Simulation summary

1. initially bare α-Al2O3(1-102), after replacing 8.2 O per nm² by S, A = 1.22 nm² per surface cell: r²SCAN+rVV10 (remark: a rebuilt layer, which a real surface needn't reach; from a provisional projection) mean ICOHP of the intact back bonds to O before the modification (surface Al bonded to 1 S of the added atoms) -4.49 eV, mean ICOHP of the intact back bonds to O after the modification (surface Al bonded to 1 S of the added atoms) -5.18 eV
2. initially bare tetragonal SrTiO3(001), TiO2-ended, after replacing 2.5 O per nm² by S, A = 1.21 nm² per surface cell: r²SCAN+rVV10 (remark: a rebuilt layer, which a real surface needn't reach; from a provisional projection) mean ICOHP of the intact back bonds to O before the modification (surface Ti bonded to 1 S of the added atoms) -4.84 eV, mean ICOHP of the intact back bonds to O after the modification (surface Ti bonded to 1 S of the added atoms) -5.30 eV